Computed values

- ScFeTe in F-43m: DFT-r2SCAN computed band gap 0.00 eV
- W6O17 in P2/m: DFT-r2SCAN formation energy -2.30 eV/atom
- Zn8Cu6Ni in P-3m1: DFT-r2SCAN formation energy -0.12 eV/atom
- HfZnCa2O5 in Pnma: DFT-r2SCAN density 5.60 g/cm³, energy above competing phases 41 meV/atom, cohesive energy 5.98 eV/atom
- dimorphite (As4S3) in Pnma: DFT-HSE06 computed least direct gap 2.82 eV, computed band gap with spin-orbit coupling 2.73 eV
- W20Ta14CsSb4 in P4/mmm: DFT-r2SCAN volume 19.1 Å³/atom
- TaAlSi in Fdd2: r2SCAN+rVV10 net magnetic moment 0.00 μB/atom
- Zr3Sr5F22 in P21212: DFT-r2SCAN computed band gap 6.26 eV